optB88-vdW run on trigonal TaMoS3Se [P3m1] (remark: doubtful) finished: electronic density of states near the Fermi level (within about 0.4 eV) = 0.346 states/eV per atom
PBEsol run on tetragonal BaSrCuWO6 [I-4] (remark: doubtful: the average over energy may be far from the value at the Fermi level itself, and can even change the other way) finished: electronic density of states near the Fermi level (within about 0.4 eV) = 0.158 states/eV per atom, spin polarization around the Fermi energy = -10.78 %